Computed values

When an In atom (bonded to 5 O; 3.30 Å from the defect) at interstitial H (charge -1; as H on metal; nearest metals Zn at 1.7 Å, In at 1.9 Å, Zn at 2.3 Å, In at 2.7 Å and In at 3.3 Å) in amorphous In-Ga-Zn oxide (In:Ga:Zn = 3:1:1) is calculated with r²SCAN (remark: such values missed their lab check, which had only other elements; a learned potential made the glass; usually not the lowest form at this charge; includes a lasting rearrangement of the glass), the C_Q(¹¹⁵In) is -228 MHz and the EFG tensor asymmetry is 0.42.

When an In atom (bonded to 5 O at 2.08 to 2.29 Å) in amorphous indium gallium zinc oxide with an atomic ratio of In:Ga:Zn = 2:1:1 (no defects, quench #3) is calculated with r²SCAN (remark: such values missed their lab check, which had only other elements; a learned potential made the glass), the C_Q(¹¹⁵In) is -227 MHz and the EFG tensor asymmetry is 0.36.

We ran r²SCAN on an In atom (with a share of the trapped electrons; neighbours O at 2.09, 2.11 and 2.18 Å; nearest metal In at 3.06 Å; 2.81 Å from the defect) at interstitial H (charge -1; as a hydroxyl; nearest metals Zn at 2.5 Å, Zn at 2.6 Å, In at 2.6 Å, In at 2.6 Å and In at 2.8 Å) in amorphous ternary oxide containing indium and zinc in a mole ratio of 2 to 1 (remark: such values missed their lab check, which had only other elements; a learned potential made the glass; it may ionize in a larger cell; metals trap two of the electrons, and in HSE06 such forms are almost never as stable as charge +1; includes a lasting rearrangement of the glass) and found that its C_Q(¹¹⁵In) is 168 MHz and its EFG tensor asymmetry is 0.57.

When an In atom (bonded to 6 O; 3.45 Å from the defect) at interstitial H (charge +1; as a hydroxyl; nearest metals In at 2.4 Å, Ga at 2.6 Å, In at 2.7 Å, In at 2.9 Å and Ga at 3.2 Å) in amorphous ternary oxide containing indium and gallium in a mole ratio of 3 to 1 is calculated with LAK on r2SCAN geometries (remark: such values missed their lab check, which had only other elements; a learned potential made the glass), the C_Q(¹¹⁵In) is 153 MHz.

When an In atom (bonded to 5 O; 3.41 Å from the defect) at an O vacancy holding one H (charge +1; as H on metal; the missing O was bonded to 2 Ga and 1 Zn; nearest metals Zn at 2.2 Å, Ga at 2.2 Å, Ga at 2.4 Å, Zn at 2.8 Å and Ga at 3.2 Å) in amorphous InGaZnO4 is calculated with HSE06 on r2SCAN geometries (remark: such values missed their lab check, which had only other elements; a learned potential made the glass), the C_Q(¹¹⁵In) is 163 MHz.

We ran LAK on r2SCAN geometries on an In atom (bonded to 5 O and 1 H; to 6 O without the defect; 2.19 Å from the defect) at an O vacancy holding one H (charge -1; as H on metal; the missing O was bonded to 2 In and 2 Zn; nearest metals In at 2.2 Å, In at 2.2 Å, Zn at 2.5 Å, Zn at 2.9 Å and Zn at 3.0 Å) in amorphous indium gallium zinc oxide with an atomic ratio of In:Ga:Zn = 2:1:2 (remark: such values missed their lab check, which had only other elements; a learned potential made the glass; it may ionize in a larger cell; metals trap two of the electrons, and in HSE06 such forms are almost never as stable as charge +1; includes a lasting rearrangement of the glass) and found that its C_Q(¹¹⁵In) is -242 MHz.

We ran LAK on r2SCAN geometries on an In atom (bonded to 6 O; 3.70 Å from the defect) at an O vacancy (charge 0; the missing O was bonded to 2 In, 1 Ga and 1 Zn; nearest metals Zn at 1.7 Å, Ga at 1.7 Å, In at 2.6 Å, In at 3.0 Å and In at 3.7 Å) in amorphous indium gallium zinc oxide with an atomic ratio of In:Ga:Zn = 3:2:1 (remark: such values missed their lab check, which had only other elements; a learned potential made the glass) and found that its C_Q(¹¹⁵In) is 195 MHz.

We ran HSE06 on r2SCAN geometries on an In atom (with a share of the trapped electrons; neighbours O at 2.08, 2.14 and 2.16 Å; nearest metal In at 2.73 Å; 2.53 Å from the defect) at interstitial H (charge -1; as a hydroxyl; nearest metals Ga at 2.3 Å, In at 2.5 Å, In at 2.8 Å, In at 3.1 Å and In at 3.4 Å) in amorphous ternary oxide containing indium and gallium in a mole ratio of 1 to 1 (remark: such values missed their lab check, which had only other elements; a learned potential made the glass; metals trap two of the electrons, and in HSE06 such forms are almost never as stable as charge +1; includes a lasting rearrangement of the glass) and found that its C_Q(¹¹⁵In) is -466 MHz and its EFG tensor asymmetry is 0.11.

When an In atom (bonded to 5 O; to 6 O without the defect; 2.81 Å from the defect) at an O vacancy (charge +2; the missing O was bonded to 2 In and 2 Zn; nearest metals In at 1.6 Å, Zn at 2.8 Å, In at 2.8 Å, Zn at 3.2 Å and Zn at 3.2 Å) in amorphous ternary oxide containing indium and zinc in a mole ratio of 1 to 3 is calculated with HSE06 on r2SCAN geometries (remark: such values missed their lab check, which had only other elements; a learned potential made the glass; includes a lasting rearrangement of the glass), the C_Q(¹¹⁵In) is -162 MHz.

We ran r²SCAN on an In atom (bonded to 6 O; 3.24 Å from the defect) at interstitial H (charge +1; as a hydroxyl; nearest metals Ga at 2.4 Å, Ga at 2.5 Å, Ga at 2.5 Å, Ga at 2.7 Å and In at 3.2 Å) in amorphous indium gallium zinc oxide with an atomic ratio of In:Ga:Zn = 1:3:2 (remark: such values missed their lab check, which had only other elements; a learned potential made the glass) and found that its C_Q(¹¹⁵In) is -297 MHz and its EFG tensor asymmetry is 0.60.

We ran LAK on r2SCAN geometries on an In atom (bonded to 5 O; 3.78 Å from the defect) at an O vacancy holding two H (charge 0; as two H on metals; the missing O was bonded to 4 In; nearest metals In at 1.8 Å, In at 2.4 Å, In at 2.5 Å, In at 3.1 Å and In at 3.7 Å) in amorphous In2O3 (remark: such values missed their lab check, which had only other elements; a learned potential made the glass; the sign means little, as η is near 1) and found that its C_Q(¹¹⁵In) is -125 MHz.

We ran HSE06 on r2SCAN geometries on an In atom (with a share of the trapped electrons; neighbours O at 2.11, 2.26 and 2.28 Å; nearest metal In at 3.06 Å; 1.67 Å from the defect) at an O vacancy (charge 0; the missing O was bonded to 4 In; nearest metals In at 1.7 Å, In at 2.2 Å, In at 2.3 Å, In at 2.6 Å and Zn at 3.1 Å) in amorphous ternary oxide containing indium and zinc in a mole ratio of 1 to 1 (remark: such values missed their lab check, which had only other elements; a learned potential made the glass; includes a lasting rearrangement of the glass) and found that its C_Q(¹¹⁵In) is 287 MHz and its EFG tensor asymmetry is 0.49.

When an In atom (bonded to 6 O at 2.06 to 2.34 Å) in amorphous In-Ga-Zn oxide (In:Ga:Zn = 2:1:3) (defect-free, quenched sample 1) is calculated with HSE06 on r2SCAN geometries (remark: such values missed their lab check, which had only other elements; a learned potential made the glass), the C_Q(¹¹⁵In) is -164 MHz.

When an In atom (bonded to 6 O at 2.13 to 2.30 Å) in amorphous indium gallium zinc oxide with an atomic ratio of In:Ga:Zn = 10:1:1 (no defects, quench #3) is calculated with HSE06 on r2SCAN geometries (remark: such values missed their lab check, which had only other elements; a learned potential made the glass), the C_Q(¹¹⁵In) is 172 MHz.

We ran LAK on r2SCAN geometries on an In atom (bonded to 5 O; to 6 O without the defect; 3.60 Å from the defect) at an O vacancy holding one H (charge -1; as H on metal; the missing O was bonded to 1 In, 1 Ga and 2 Zn; nearest metals Zn at 1.9 Å, Ga at 1.9 Å, Zn at 2.4 Å, In at 3.2 Å and Ga at 3.4 Å) in amorphous indium gallium zinc oxide with an atomic ratio of In:Ga:Zn = 3:1:2 (remark: such values missed their lab check, which had only other elements; a learned potential made the glass; it may ionize in a larger cell; metals trap two of the electrons, and in HSE06 such forms are almost never as stable as charge +1) and found that its C_Q(¹¹⁵In) is 301 MHz.

When an In atom (bonded to 6 O; to 5 O without the defect; 3.14 Å from the defect) at interstitial H (charge -1; as a hydroxyl; nearest metals Ga at 2.3 Å, Zn at 2.4 Å, Zn at 2.5 Å, Ga at 2.6 Å and In at 2.8 Å) in amorphous indium gallium zinc oxide with an atomic ratio of In:Ga:Zn = 1:1:2 is calculated with LAK on r2SCAN geometries (remark: such values missed their lab check, which had only other elements; a learned potential made the glass; metals trap two of the electrons, and in HSE06 such forms are almost never as stable as charge +1; includes a lasting rearrangement of the glass; the sign means little, as η is near 1), the C_Q(¹¹⁵In) is -151 MHz.